We ran r2SCAN meta-GGA on SrCrO2 (P4/mmm, No. 123) (-1% (100) biaxial strain) and found that its volume per atom is 13.4 Å³/atom.
When HoFe3Cu2 (P6/mmm) is calculated with r2SCAN meta-GGA, the volume per atom is 14.7 Å³/atom.
When CuSnBi2 (I-42d) is calculated with r2SCAN meta-GGA, the volume per atom is 32.5 Å³/atom.
We ran GGA-PBEsol on FeMoO4 (Cmcm, No. 63) and found that its volume per atom is 12.6 Å³/atom.